An S atom (in F3S, which has no bond to the surface; bonded to 3 F) of reacted SF6 (split into F3S (with no bond to the surface) and 3 × F (on Cu)) on bare Cu(100) (coverage 0.99 per nm²) was studied in r²SCAN ΔSCF on r²SCAN+rVV10 geometries (remark: its lab check passed, but had no case like this; other products may be lower; a charge-transfer final state, so the main line may lie higher), where its core-level S 2p3/2 binding energy (from the Fermi level, calibrated to one measured line) equals 168.65 eV.

Within r²SCAN ΔSCF on r²SCAN+rVV10 geometries, an S atom (in a molecule with no bond to the surface; bonded to H and C) of intact adsorbed HexSH on H_fcc/Ru(0001) at θ_H = 1 (0.99 nm⁻² coverage) (remark: its lab check passed, but had no case like this) is found to have a core-level S 2p3/2 binding energy (from the Fermi level, calibrated to one measured line) of 162.87 eV.